- adsorbate-free Si(100) with buckled Si-Si dimers in a p(2×2) arrangement, Cl atom (in BCl2; bonded to B; one of 2 alike) of reacted BCl3 (split into BCl2 (on Si) and Cl (on Si)), adsorbate coverage of 0.85 per nm²: HSE06 ΔSCF on r2SCAN+rVV10 geometries (remark: not checked against measurements; other products may be lower) core-level Cl 2p3/2 binding-energy shift (relative to Cl bonded to B in gaseous BCl3) -1.85 eV
- amorphous indium gallium zinc oxide with an atomic ratio of In:Ga:Zn = 2:2:1, Ga atom (bonded to 5 O at 1.91 to 1.98 Å), defect-free, melt-quenched sample 4: r²SCAN (remark: such values missed their lab check; a learned potential made the glass) quadrupole coupling C_Q of ⁷¹Ga -14.5 MHz, field-gradient asymmetry η 0.57
- gaseous ZnCl(OSiH3), name: chloro(siloxo)zinc: binary-encounter-Bethe (BEB) theory on Hartree-Fock orbitals with an ωB97M-V threshold (remark: not checked against measurements) peak total electron-impact ionization cross section 11.0 Å², electron energy at the peak of the ionization cross section 77 eV
- fluorinated α-Al2O3(0001) with 15.3 F/nm², reaction Al* + 3 F* + NMe3(g) → Al vacancy + AlF3(NMe3)(g) at a top Al atom (originally bonded to 3 O and 3 F), lateral cell area of 1.37 nm²: rev-vdW-DF2//r2SCAN+rVV10 (remark: not checked against measurements) overall reaction energy per atom removed 2.11 eV
- dissociation of H from adsorbed SiH3OC(CH3)(CHC(CH3)(O)), leaving SiH2OC(CH3)(CHC(CH3)(O))* with H* also adsorbed, on the Co/Si-terminated (100) facet of CoSi: harmonic transition-state theory on RPBE//rev-vdW-DF2 (remark: a lower, chelated state may have been missed; it probably has a faster way to split) log10 of the forward rate constant in s⁻¹ (200 °C) 12.0, log10 of the forward rate constant in s⁻¹ (300 °C) 12.2, log10 of the forward rate constant in s⁻¹ (400 °C) 12.4
- missing O atom with Cl added, near the boundary of amorphous SiO2 on amorphous InGaZnO4 (model 2), 5.7 angstroms inside the SiO2 (amorphous) from interface 1: HSE06 (remark: one site in one model; one charge is only metastable; this method missed its lab check) transition level above valence band of amorphous InGaZnO4 (+1/0) 3.75 eV
- gas-phase reaction GaCl2(SH) → GaCl2 + SH: a collision-limit estimate on ωB97M-V//PBE0-D3(BJ) (remark: not checked against measurements) log10 of an upper bound on the high-pressure rate constant in s⁻¹ (200 °C) -19.1, log10 of an upper bound on the high-pressure rate constant in s⁻¹ (300 °C) -12.7, log10 of an upper bound on the high-pressure rate constant in s⁻¹ (400 °C) -8.3
- Ga-substituted polar orthorhombic Hf0.5Zr0.5O2 with Ga on 6.25% of cation sites and 1.56% of the O sites vacant to compensate it, film orientation (111), -1% biaxial strain, Hf15Zr15Ga2O63 simulation cell, one quasi-random structure: r2SCAN+rVV10 (remark: not checked against measurements) lattice constant a 5.221 Å, lattice constant b 5.017 Å, lattice constant c 5.039 Å
- α-quartz SiO2 (space group P3221), B on Si's site next to interstitial F, charge -1, spin 1/2, about C1 symmetry, nucleus: O with 2 Si at 1.68 to 1.85 Å, 2.01 Å from the atom with the most spin: r2SCAN on HSE06 geometries net spin on the atom (in its Voronoi cell) 0.499 electrons
- Al3Ti (space group I4/mmm), (110) surface, outer planes as cut: AlTi/Al2/AlTi/Al2 at depths of 0.0/1.4/2.7/4.1 Å, axes: 3.8 × 3.8 × 8.6 Å: r2SCAN+rVV10//rev-vdW-DF2 (remark: not checked against measurements) surface energy (at mid-range chemical potentials) 2.6 J/m2
- amorphous indium gallium zinc oxide with an atomic ratio of In:Ga:Zn = 2:1:3, O atom (bonded to 1 Ga and 3 Zn; 3.42 Å from the defect) at an O vacancy (charge 0; the missing O was bonded to 1 In and 2 Zn; nearest metals In at 1.2 Å, Zn at 2.3 Å, Zn at 2.4 Å, In at 3.0 Å and Zn at 3.1 Å): LAK on r2SCAN geometries (remark: such values missed their lab check; a learned potential made the glass; includes a lasting rearrangement of the glass) quadrupole coupling C_Q of ¹⁷O 3.39 MHz
- Al (space group Fm-3m), (111) cleavage through a layer of interstitial C, Γ_C = 3.63 nm⁻² (1 per 4 primitive 2D cells), cell charge q = 0, cleaved between atomic planes spaced by 2.30 Å: r²SCAN traction (at a rigid opening of 2.2 Å) 3.05 GPa
- a-In-Ga-O (cation ratio In:Ga = 1:2), O atom (bonded to 1 In and 2 Ga; 3.25 Å from the defect) at interstitial H (charge -1; as a hydroxyl; nearest metals In at 2.6 Å, In at 2.7 Å, Ga at 2.9 Å, Ga at 3.0 Å and Ga at 3.2 Å): r²SCAN (remark: such values missed their lab check; a learned potential made the glass; metals trap two of the electrons, and in HSE06 such forms are almost never as stable as charge +1; includes a lasting rearrangement of the glass) quadrupole coupling C_Q of ¹⁷O 3.29 MHz, field-gradient asymmetry η 0.63
- interstitial Ru atom in OSG (SiCOH) with two methyl groups per three Si atoms, E_F = E_CBM − E_g/2: PBEsol on r2SCAN geometries (remark: not checked against measurements; the glass is a bond-switching model) most stable charge state 0.00 e
- gas-phase reaction SiH3(iPr) → SiH4 + propene: CCSD(T)//PBE0-D3(BJ) (remark: not checked against measurements) activation enthalpy at 298 K (one step) 334.8 kJ/mol
- pristine monoclinic HfO2(-111) slab after adding 10.7 HBr per nm² as adsorbate, lateral cell area of 1.31 nm²: r2SCAN+rVV10 (remark: a rebuilt layer, which a real surface needn't reach; from a provisional projection) mean Br-Hf ICOHP (added Br bonded to 1 Hf) -3.10 eV, mean Br-Hf bond order ICOBI (added Br bonded to 1 Hf) 0.53
- gas-phase reaction Ga(NCO)3 → Ga(NCO)2 + NCO: ωB97M(2)//PBE0-D3(BJ) (remark: not checked against measurements) bond dissociation enthalpy at 298 K 416.6 kJ/mol
- bare ruthenium(0001) versus amorphous Ta2O5, OH coverage 4.7 nm⁻², initial uptake of tricarbonyl(trimethylenemethane)ruthenium after the inhibitor aniline (100 Pa; a full layer wherever it stays), under 10 Pa of precursor: transition-state theory on r2SCAN+rVV10 (no better than guessing on published processes) (remark: this method missed its lab check on sticking probabilities; first steps on ideal surfaces, not a film's selectivity; one patch of a glass that a learned potential made; the limits are for a further step that takes 1 s or no time; the slab has a lower form; this approach missed its lab check on selectivity; uptake on Ru(0001) may be too high; uptake on Ta2O5 may be too low) lower limit of log10 of the uptake rate on Ru(0001) over that on Ta2O5 (150 °C) 7.5, upper limit of log10 of the uptake rate on Ru(0001) over that on Ta2O5 (150 °C) 8.7
- gaseous InF2Cl, name: chlorodifluoroindium: binary-encounter-Bethe (BEB) theory on Hartree-Fock orbitals with an ωB97M-V threshold (remark: not checked against measurements) total electron-impact ionization cross section at 200 eV 7.07 Å², total electron-impact ionization cross section at 500 eV 4.60 Å², total electron-impact ionization cross section at 1000 eV 2.92 Å²
- the gas-phase dissociation SiF(OMe)2 → Si(OMe)2 + F: PBE0-D3(BJ)//ωB97X-D3(BJ) (remark: not checked against measurements) bond dissociation energy at 0 K 4.53 eV
- aniline adsorbed on θ-TaN(0001), with a full layer of NH in the places of the next N, associative (non-dissociative) adsorption at 1.12 nm⁻²: vdW-DF2 (remark: not checked against measurements; an idealized termination) adsorption energy (negative if bound) -0.51 eV
- amorphous InGaZnO4 film surface with an areal OH density of 6.9/nm², reaction O-H* + Ru(tmm)(CO)3 → O-Ru(CO)3(tmm·H)* (Ru(tmm)(CO)3 = tricarbonyl(trimethylenemethane)ruthenium) at a full inhibitor layer of butanethiol (bound by BuSH + OH* → C4H9S* + H2O; 5.2 per nm²), cell footprint 1.16 nm², gas pressure set to 10 Pa: transition-state theory on optB88-vdW//r2SCAN+rVV10 (remark: not checked against measurements; from a constrained structure, not a true saddle; one patch of a glass that a learned potential made; the final products' energy is unknown; the slab has a lower form; with estimated vibrations) log10 of the net rate per site in s⁻¹, ignoring competing reactions (150 °C) -52.6, log10 of the net rate per site in s⁻¹, ignoring competing reactions (250 °C) -42.7, log10 of the net rate per site in s⁻¹, ignoring competing reactions (350 °C) -36.0
- Pt (space group Fm-3m), atomic H adsorbate on the (111)-oriented surface, unreconstructed vicinal (332), close-packed B-type steps (triangular microfacet), terrace width 12.8 Å, one H per 8.3 Å of step length, H at a step site bound to 2 step-edge Pt: PBEsol (remark: converged only to about 0.04 eV) change in the work function from the clean surface's 0.05 eV
- aluminum nitride AlN (space group P63mc), wurtzite phase, sheared on the (0001) plane in the [1-100] direction under 8 GPa constant confining pressure, remaining stresses relaxed, stress and strain measured from the hydrostatically compressed state: RPBE (remark: not checked against measurements) ideal shear strength (first peak of the true stress) 18.6 GPa, engineering shear strain at the peak stress 28 %
- gallium nitride GaN (space group P63mc), wurtzite phase, strained uniaxially along the (10-10) normal, zero transverse strain: RPBE true tensile stress (at 1.2% tensile strain) 3.63 GPa, true tensile stress (at 3% tensile strain) 8.72 GPa, true tensile stress (at 6% tensile strain) 16.3 GPa, true tensile stress (at 9% tensile strain) 22.5 GPa, true tensile stress (at 12% tensile strain) 27.1 GPa, true tensile stress (at 15% tensile strain) 29.0 GPa
- SiO2 on biaxially strained Si0.75Ge0.25(001) (in-plane lattice constant of Si), Si dangling bond (backed by two Si and one Ge, a centre of the Pb family) near the interface, 0.9 Å into the Si0.75Ge0.25 from interface 1, total charge 0, reaction: Si-H + H′2 → Si-H′ + HH′: r²SCAN (remark: one path at one site in one model; the same calculation in HSE06 missed its lab check) energy of the initial state relative to the neutral passivated site alone and H2 in the gas 0.08 eV, energy of the transition state relative to the neutral passivated site alone and H2 in the gas 2.57 eV, energy of the final state relative to the neutral passivated site alone and H2 in the gas 0.17 eV
- bare TiN(100) surface, reaction Mo(cht)(CO)3 → C10H7MoO3* + H* (by C-H scission, on the surface's metal atoms; Mo(cht)(CO)3 = tricarbonyl(cycloheptatriene)molybdenum), lateral cell area: 1.16 nm²: optB88-vdW//r2SCAN+rVV10 (remark: r2SCAN+rVV10 missed its lab check on barriers) transition-state energy (relative to the separated reactants) -0.45 eV
- gas-phase ion-pair formation e⁻ + Rh(CO)(PMe3) → Rh(CO)⁻ + PMe3⁺ + e⁻: B2GP-PLYP-D3(BJ)//ωB97X-D3(BJ) (remark: not checked against measurements) thermochemical threshold energy at 0 K 8.08 eV
- the second transition state in the aqueous cleavage of the Ge-Ge bond of Ge(SiH3)2(OH)-GeH3 (a cluster model of SiGe) by HF2⁻, 3 further explicit waters, etchant at 1 mol/L, direct path with no adduct; at this point: Ge-F forms and 2 H transfers: ωB97M-V/SMD//B3LYP-D4 intrinsic atomic orbital charge on the central Ge 0.90 e, intrinsic atomic orbital charge on the leaving Ge -0.38 e, Ge-F Wiberg bond order (forming bond) 0.16
- native cobalt oxide, modelled as wurtzite CoO(0001) with 5.7 bridging OH/nm², reaction [C2H3O2]* + HfCl4 → Cl* + [C2H3O2]HfCl3* at a full inhibitor layer of acetic acid (bound by AcOH + OH* → C2H3O2* + H2O; 5.7 per nm²), cell footprint 1.40 nm², gas pressure set to 10 Pa: transition-state theory on r2SCAN+rVV10 (remark: not checked against measurements; a higher saddle may lie on the way; an unconfirmed saddle; with estimated vibrations) Arrhenius activation energy of the reaction from the adsorbed state (250 °C) 0.17 eV, log10 of the prefactor of the reaction from the adsorbed state in s⁻¹ (250 °C) 13.1, log10 of the rate constant of the reaction from the adsorbed state in s⁻¹ (250 °C) 11.4, log10 of the forward rate per site in s⁻¹, ignoring the reverse reaction (250 °C) 2.2
- bromellite (BeO), pair made of a Be monovacancy and a B substitutional on Be, charge +1, C1 symmetry, local vibrational mode: the only one, mainly a stretch of O-B: HSE06 at r2SCAN's lattice (remark: its lab check passed, but had no case like this; may lie within the host's longitudinal optical band) harmonic wavenumber 1128 cm-1
- a-In-Zn-O (cation ratio In:Zn = 1:1), O atom (bonded to 3 In and 1 Zn at 2.12 to 2.35 Å), defect-free, melt-quenched sample 3: r²SCAN (remark: such values missed their lab check; a learned potential made the glass) quadrupole coupling C_Q of ¹⁷O 3.63 MHz, field-gradient asymmetry η 0.48